DFT results

We ran SevenNet-l3i5 (machine-learned potential) on TaYO$_4$ (Cmmm, No. 65) (remark: without LO-TO splitting) and found that its highest phonon wavenumber at q = 0 (without LO–TO splitting) is 778 1/cm. In experiments on TaYO4 (M fergusonite (monoclinic)), the highest zone-centre phonon is 825 cm⁻¹ (Raman-active modes only, Raman spectroscopy).